N3VW (#29)
functional: r2SCAN+rVV10
density ρ: 9.62 g/cm3
formation energy ΔEcp relative to the most competing phases: 88 meV atom⁻¹
E_coh per atom: 6.35 eV per atom

CuO3Os (#167)
functional: r2SCAN+U
density ρ: 9.68 g/cm3

C2Ta2W (#139)
functional: DFT-PBEsol
net magnetic moment μ: 0.00 μB per atom

ClNa3O6 (#111)
functional: G0W0 from HSE06
min. Eg^dir (G0W0, HSE06 start): 5.34 eV
minimum direct gap minus fundamental gap (G0W0 on HSE06): 0.11 eV

Ag5Au3Si2 (#51)
functional: DFT-r2SCAN
formation energy: -0.03 eV per atom

Al2Ge2O7 (P2/m)
functional: DFT-r2SCAN
density ρ: 4.88 g/cm3
formation energy ΔEcp relative to the most competing phases: 20 meV atom⁻¹
E_coh per atom: 5.65 eV per atom

Ti2MoMn (Fm-3m), double counting: fixed, bands: r2scan, kelvin: 300
functional: r2SCAN+DMFT at 300 K with a fixed double counting
proportion of states on the magnetic ions at the poorer edge of the DMFT band gap, defined as 0 if the gap is absent or set by a broad band: 0.00 %

Cu3O12PrScTc3 (#13)
functional: r2SCAN+U+rVV10
remark: 4f moments left out
net magnetization μ₀M with unconstrained spin directions: 0.05 T
net magnetisation per magnetic atom with non-collinear spins allowed: 0.17 Bohr magnetons

Ni2TaTe2 (#62)
functional: DFT-r2SCAN
r2SCAN square-wire resistivity ρ (w = 8 nm, T = 300 K): 48.1 uOhm cm

MgP2 (Cmc21)
functional: DFT-r2SCAN
formation energy: -0.40 eV per atom

Au2O3Ru (#6)
functional: DFT-r2SCAN
formation energy: -0.59 eV per atom

IrO6Sc2 (#150), (01-11) facet
functional: DFT-r2SCAN
valence band maximum below the vacuum level: 5.87 eV